DFT results

α-AlF₃(01-12) with an added AlF₃ monomer, added Al atom (originally bonded to 5 F) carrying 1 CF3COO (the surface has 1 F fewer), surface area of 1.92 nm² per cell by r²SCAN+rVV10 (remark: a state may be metastable) → atomic charge of Al from Bader analysis 2.64 e, Q_Bader(ligands, total) -0.86 e, outward displacement Δz of the aluminum atom 0.31 Å, shortest aluminum–surface bond length 1.81 Å, number of surface bonds retained by the Al atom 3